Computed values

DFT-LDA run on triclinic Ti2V8GeSi5 (space group P1, triclinic), neutral interstitial hydrogen (H_i), 32-atom cell, chemical potentials of the pure elements (remark: doubtful: it includes the strain energy of another functional's geometry) finished: ΔE_f = -0.70 eV
SevenNet-0 (machine-learned potential) run on tetragonal ScFe4Si2 (space group P42/mnm, tetragonal), neutral silicon on the iron site (Si_Fe), 28-atom cell, chemical potentials of the pure elements finished: ΔE_f = -0.33 eV
HSE run on tetragonal Nb2PtSi2 (space group P4/mbm, tetragonal), neutral vacancy on the niobium sublattice (V_Nb), 30-atom cell, chemical potentials of the pure elements (remark: doubtful: it includes the strain energy of another functional's geometry) finished: ΔE_f = 1.59 eV
GGA-PBEsol run on Mg3Pd12Al (space group P4/mmm), neutral Mg-on-Pd antisite (site 5 of 5), 32-atom cell, from the pure elements finished: ΔE_f = -0.94 eV
vdW-DF2 run on monoclinic SrP4 (space group P21/c, monoclinic), neutral interstitial phosphorus (P_i), P-rich environment, 30 atoms per supercell (remark: doubtful: it includes the strain energy of another functional's geometry) finished: ΔE_f = 1.46 eV
MS2 run on monoclinic InAl5P2As4 (space group Pm, monoclinic), neutral interstitial oxygen (O_i), 24-atom cell, chemical potentials of the pure elements (remark: doubtful: it includes the strain energy of another functional's geometry) finished: ΔE_f = -2.23 eV
PET-MAD-S 1.6 (machine-learned potential) run on monoclinic La2ScZrAs4 (space group P2/m, monoclinic), neutral vacancy on the lanthanum sublattice (V_La) (site 1 of 2), 32-atom cell, chemical potentials of the pure elements finished: ΔE_f = 4.18 eV
r²SCAN run on cubic V6IrAl (space group Pm-3, cubic), neutral vanadium on the iridium site, 32-atom cell, chemical potentials of the pure elements finished: ΔE_f = 2.26 eV
optPBE-vdW run on Mg6In2Ga (space group P-62m), neutral Ga interstitial, 27-atom cell, from the pure elements (remark: doubtful: it includes the strain energy of another functional's geometry) finished: ΔE_f = 1.55 eV
GAM run on tetragonal Mg2Au4AgZn (space group P4/mmm, tetragonal), neutral silver on the gold site (Ag_Au), 32-atom cell, chemical potentials of the pure elements (remark: doubtful: it includes the strain energy of another functional's geometry) finished: ΔE_f = 0.35 eV
DFT-LDA run on orthorhombic In2Al2PAs3 (space group Amm2, orthorhombic), neutral vacancy on the arsenic sublattice (V_As) (site 1 of 2), 32-atom cell, chemical potentials of the pure elements (remark: doubtful: it includes the strain energy of another functional's geometry) finished: ΔE_f = 3.17 eV
rVV10 run on beta-tellurium monoiodide (space group C2/m, monoclinic), neutral iodine on the tellurium site (I_Te) (3-fold site), I-rich environment, 24 atoms per supercell finished: ΔE_f = -0.13 eV
SevenNet-l3i5 (machine-learned potential) run on double perovskite Sr2GdRuO6, neutral strontium on the ruthenium site (Sr_Ru), 40-atom cell, chemical potentials of the pure elements (remark: not the ground state) finished: ΔE_f = 1.27 eV
rev-vdW-DF2 run on rhombohedral SrBi2ZrO6 (space group R3, rhombohedral), neutral bismuth on the strontium site (Bi_Sr), 40-atom cell, chemical potentials of the pure elements (remark: doubtful: it includes the strain energy of another functional's geometry) finished: ΔE_f = 5.37 eV
GGA-PBEsol run on NbZn2Ga (space group P4/mmm), neutral Nb vacancy, 32-atom cell, from the pure elements finished: ΔE_f = 1.58 eV
BLYP run on rhombohedral TiTa2NbC3 (space group R3m, rhombohedral), neutral vacancy on the carbon sublattice (V_C) (next to 3 Nb and 3 Ta), 28-atom cell, chemical potentials of the pure elements (remark: doubtful: it includes the strain energy of another functional's geometry) finished: ΔE_f = 1.76 eV